With r²SCAN+rVV10 on rev-vdW-DF2 geometries, we obtain for an ordered monolayer of the thiol C4H10S (R-SH → RS* + ½ H2, R = butyl) on bare tetragonal W₂N(001), of the β-Mo₂N type (areal density 3.64 nm⁻², 2-molecule supercell) (remark: not checked against measurements; the uncoated surface has a lower, rebuilt form) a reaction energy per molecule (from the uncoated surface and the gas, negative if favourable) of -2.68 eV. With HSE06 on r²SCAN geometries, we obtain for an In atom (bonded to 5 O at 2.04 to 2.21 Å) in amorphous In-Ga-O with In:Ga = 3:1 (melt-quench model no. 8, without defects) (remark: such values missed their lab check, which had only other elements; a learned potential made the glass; the sign means little, as η is near 1) a quadrupole coupling C_Q of ¹¹⁵In of -198 MHz. With DD-PBE0 on HSE06 geometries, we obtain for a nearest-neighbor Ga_{Sn}–In_{Sn} pair in rutile tin dioxide (space group P4₂/mnm) (charge -1, spin 1/2, about Cs symmetry, nucleus: Sn with 6 O at 2.04 to 2.07 Å, 4.78 Å from the atom with the most spin) (remark: the isotropic part lacks core polarization) an isotropic ¹¹⁹Sn hyperfine coupling a of 13.5 MHz and an axial ¹¹⁹Sn hyperfine coupling b (A∥ = a + 2b) of 0.42 MHz. With PBEsol on rescaled r²SCAN geometries, we obtain for a Heᵢ center in nickel monoaluminide (space group Pm-3m) (alternative low-energy configuration, He coordinated to 2 Ni and 4 Al, 1.43 Å from the closest Ni site of the defect-free lattice) (remark: not checked against measurements) a relative energy (above r2SCAN's most stable site, which has He next to 1 Ni and 1 Al; without zero-point energy) of -0.02 eV. With PBEsol on HSE06 geometries, we obtain for a Fe_{C} center in cubic diamond (carbon) (charge +1, spin 1/2, about D2d symmetry, nucleus: Fe with 4 C at 1.75 Å, part of the defect and with the most spin) (remark: transition-metal guests' couplings missed their lab check; not a gapped ground state in this method; the orbital term is left out, and may be large) an isotropic ⁵⁷Fe hyperfine coupling a of -4.34 MHz and an axial ⁵⁷Fe hyperfine coupling b (A∥ = a + 2b) of 3.95 MHz. With r2SCAN, we obtain for Cl substituting for Ti at the coincidence interface of C54 TiSi₂(001) with N-terminated TiN(111) (substituting on the most open Ti site, one solute atom per 1.38 nm², matched at 7:19 surface cells, rotated by 4.2°, TiN strained by -3.1% and -3.6%, with a the shortest axis and c the longest) (remark: not checked against measurements; an idealized interface, with no sites tried inside the TiN; the solute relaxes over 1 Å off that site) a segregation energy from a substitutional site in bulk TiSi2 (negative if bound) of -1.63 eV. Calculations on gaseous CrO2Br (name: bromodioxochromium) with binary-encounter-Bethe (BEB) theory on G0W0 levels//ωB97X-D3(BJ) (remark: not checked against measurements) yield a peak total electron-impact ionization cross section of 10.0 Å² and an electron energy at the peak of the ionization cross section of 84 eV. With r²SCAN+rVV10, we obtain for a shorted Hf₀.₅Zr₀.₅O₂-based FeCAP (Pca21 phase, (001) orientation) with Ni(001) electrodes (6 cation planes, ordered alloy film, fcc Ni strained in-plane to the film, monodomain with abrupt interfaces, P from cubic fluorite, interface where P ends (points into the electrode)) (remark: not checked against measurements) an areal density of contacts from the film's O to the electrode's Ni of 9.5 per nm², a shortest length of contacts from the film's O to the electrode's Ni of 1.98 Å, a mean length of contacts from the film's O to the electrode's Ni of 2.03 Å, an areal density of contacts from the film's Hf to the electrode's Ni of 13.3 per nm², a shortest length of contacts from the film's Hf to the electrode's Ni of 2.54 Å and a mean length of contacts from the film's Hf to the electrode's Ni of 2.86 Å. Calculations on a nearest-neighbor B_{Si}–P_{Si} pair in disilicon dinitride oxide (space group Cmc2₁) (charge +1, spin 1/2, about C1 symmetry, nucleus: O with 2 Si at 1.61 to 1.65 Å, 2.69 Å from the atom with the most spin) with HSE06 (remark: not fully relaxed) yield an isotropic ¹⁷O hyperfine coupling a of -12.2 MHz, an axial ¹⁷O hyperfine coupling b (A∥ = a + 2b) of -4.26 MHz, a quadrupole coupling eQVzz/h of ¹⁷O of -5.38 MHz, a field-gradient asymmetry η of 0.18, a net spin on the atom (in its Voronoi cell) of 0.022 electrons and a net s spin on the atom (in its PAW sphere) of 0.002 electrons. With RPBE, we obtain for Al GB diffusion in fcc Ir (along the Σ3(112)[1-10] STGB) (remark: the same calculation in r2SCAN missed its lab check) an energy of the substitutional Al above the most stable state of Al there of 0.00 eV, an energy of the pair of substitutional Al and a vacancy on Ir sites above the most stable state of Al there of 1.34 eV and an energy of the Al interstitial or interstitialcy above the most stable state of Al there of 2.15 eV. Calculations on an O atom (of a hydroxyl; neighbours Ga at 1.90 Å (which has 4 O), Zn at 2.08 Å (4 O), Zn at 2.26 Å (5 O); H at 1.012 Å; 1.01 Å from the defect) at interstitial H (charge +1; as a hydroxyl; nearest metals Ga at 2.4 Å, Zn at 2.4 Å, Zn at 2.5 Å, Ga at 2.6 Å and Zn at 2.7 Å) in amorphous Ga-Zn oxide (Ga:Zn = 1:5) (1 eV broadening, energy scale calibrated to ZnO's measured peak) with LAK with a full core hole on r²SCAN geometries (remark: not checked against measurements; a learned potential made the glass) yield a peak cross-section of the O K-edge absorption (1st of 2 peaks) of 1.28 Mb and a peak cross-section of the O K-edge absorption (2nd of 2 peaks) of 1.31 Mb. Calculations on a 3-atom Nb cluster on a free monolayer of MoS2, with one top S in 16 missing (lowest form found, unreacted with the surface) with rev-vdW-DF2 (remark: the same calculation in r2SCAN+rVV10 missed its lab check; rests on an intact structure that is metastable against reacting with the surface; the program warned about an electronic state; the flat form isn't level) yield a binding energy per atom against free atoms (positive if bound) of 5.37 eV. Calculations on a nearest-neighbor C_{N}–C_{N} pair in boron nitride (space group F-43m) (charge +1, spin 1/2, about C2v symmetry, nucleus: B with 4 N at 1.56 to 1.57 Å, 2.82 Å from the atom with the most spin) with HSE06 (remark: in a test radical the isotropic part was over 25% off the all-electron value) yield an isotropic ¹¹B hyperfine coupling a of -3.34 MHz and an axial ¹¹B hyperfine coupling b (A∥ = a + 2b) of -0.42 MHz. Calculations on the reaction Cu(Cp)* → Cu* + (Cp)* on Al/Cu-terminated η2-CuAl(001) (axes b < c < a) with rev-vdW-DF2 (remark: this method puts whole depositions too far uphill) yield a reaction energy (each species adsorbed separately) of 0.07 eV. With PBEsol on HSE06 geometries, we obtain for a nearest-neighbor Al_{Ga}–B_{Ga} pair in alpha-gallium nitride (charge +1, spin 1/2, about Cs symmetry, nucleus: Ga with 4 N at 1.93 to 2.05 Å, 5.23 Å from the atom with the most spin, mean of 2 alike) (remark: the isotropic part lacks core polarization) an isotropic ⁶⁹Ga hyperfine coupling a of -10.2 MHz and an axial ⁶⁹Ga hyperfine coupling b (A∥ = a + 2b) of 1.00 MHz. With r²SCAN ΔSCF on r²SCAN+rVV10 geometries, we obtain for an N atom (in C6H18N3Sn; bonded to 2 C and Sn, and to Ti of the surface; one of 3 alike) of the adsorbed product of the step Sn(NMe2)4 → Sn(NMe2)3* + NMe2* on bare TiN(100) surface (adsorbed at a surface density of 0.86 × 10¹⁴ per cm²) (remark: its lab check passed, but had no case like this; the product may have lower forms; the hole is probably overscreened in this small cell) a core-level N 1s binding energy (from the Fermi level, calibrated to one measured line) of 399.18 eV, a core-level N 1s binding-energy shift (relative to the substrate's own line) of 1.97 eV and a final-state (screening) part of the N 1s shift (relative to the substrate's own line) of 1.19 eV. Calculations on a Ga atom (neighbours O at 1.88, 1.96, 1.96 and 2.01 Å; H at 1.66 Å; nearest metal In at 2.95 Å; 1.66 Å from the defect) at an O vacancy with one H 2.8 Å away (charge -1; as H on metal; the missing O was bonded to 3 In and 1 Ga; the metals nearest to the vacant site are Ga at 1.4 Å, In at 2.0 Å, In at 2.5 Å, In at 3.6 Å and Ga at 3.9 Å) in amorphous indium gallium zinc oxide with an atomic ratio of In:Ga:Zn = 3:1:1 with HSE06 ΔSCF on r²SCAN geometries (remark: not checked against measurements; a learned potential made the glass; metals trap two of the electrons, and in HSE06 such forms are almost never as stable as charge +1; without the cell's charged background, about 0.2 eV higher per unit of positive charge) yield a core-level Ga 2p binding-energy shift (relative to its element's mean in the defect-free film) of -0.28 eV. Calculations on La on Al's site next to a vacancy of O in alpha-Al2O3 (space group R-3c) (net spin 0 μB at charge 0 and 1 μB at charge -1) with DD-r²SCAN (remark: such barriers missed their lab check, and real ones can be far lower) yield a classical capture barrier from the configuration-coordinate curves (electron capture at charge 0) of 0.10 eV and a Marcus capture barrier (electron capture at charge 0) of 0.10 eV. With r2SCAN, we obtain for Al on Ga's site near the interface of Al2O3 on GaN(0001) (6.1 Å into the GaN from interface 1, the Ga face, (0001), of GaN against Al2O3, at a site bonded to 4 N) (remark: one site in one model; shallow levels aren't counted) a stable charge across the gap of GaN of 0.00 e. With rev-vdW-DF2, we obtain for the band of the symmetric W-O stretch of O bonded to C and two W (mixed with the Mo-C stretch of C bonded to Mo and O; 2 modes per cell) at the reacting site after the step Mo(CO)6 → Mo(CO)5* + CO* on bare tungsten (110) substrate (1.1 nm² supercell) (remark: such values missed their lab check in r2SCAN+rVV10; the product may have lower forms) a harmonic wavenumber (intensity-weighted mean) of 413 cm-1. With HSE06, we obtain for a nearest-neighbor Mg_{Zr}–N_{O} pair in monoclinic zirconia (space group P2₁/c) (charge +2, spin 1/2, on the O site with 3 Zr at a mean 2.09 Å, about C1 symmetry, nucleus: Zr with 7 O at 2.04 to 2.47 Å, 3.54 Å from the atom with the most spin) (remark: the isotropic part is numerically unsure by about 3 MHz; the isotropic part lacks core polarization) a principal ⁹¹Zr hyperfine value (smallest in size) of -3.52 MHz, a principal ⁹¹Zr hyperfine value (middle in size) of -3.56 MHz and a principal ⁹¹Zr hyperfine value (largest in size) of -6.42 MHz. Calculations on a C atom (in C3H10AlN2O; bonded to H, O and 2 C) of the adsorbed product of the step N-AlMe(OiPr)* + N2H4 → N-Al(OiPr)(NHNH2)* + CH4 (earlier: AlMe2(OiPr) monomer binds at N-H and loses Me as CH4) on AlN(10-10) with one NH₂ adsorbed at each top-layer Al site and one H at each top-layer N site (adsorbed at a surface density of 1.08 × 10¹⁴ per cm²) with r²SCAN ΔSCF on r²SCAN+rVV10 geometries (remark: its lab check passed, but had no case like this; the product may have lower forms) yield a core-level C 1s binding energy (from the vacuum level of the adsorbate-free surface, calibrated to one measured line) of 290.90 eV. With HSE06 on r²SCAN geometries, we obtain for an O atom (bonded to 1 In, 1 Ga and 2 Zn; to 1 In, 1 Ga and 1 Zn without the defect; 2.58 Å from the defect) at an O vacancy holding two H (charge 0; as two H on metals; the missing O was bonded to 1 Ga and 2 Zn; nearest metals Ga at 1.9 Å, Zn at 1.9 Å, Zn at 2.1 Å, Zn at 3.1 Å and Ga at 3.3 Å) in amorphous In-Ga-Zn oxide (In:Ga:Zn = 1:1:2) (remark: such values missed their lab check; a learned potential made the glass) a quadrupole coupling C_Q of ¹⁷O of 4.19 MHz. With ωB97M-V/SMD//B3LYP-D4, we obtain for the cleavage of the Ti–O bond by aqueous OH⁻ in the Ti(OH)₃-OTi(OH)₃ cluster model of TiO₂ (1 extra explicit H2O, 1 M etchant, hydrolysis) (remark: this method missed its lab check; the metal has fewer neighbors than in many solids, so may react far more easily than its film; the metal may hold too few waters; with so few waters the barrier may be far off; ωB97M-V's barriers on metals are below measured ones; forms with a further bridge, which can be much lower, were left out) a Gibbs energy barrier at 25 °C (largest rise from the reactants or any minimum reached first) of 29.0 kJ/mol and a log10 of the Eyring rate per bond in s⁻¹ (25 °C, 1 mol/L of etchant) of 7.7.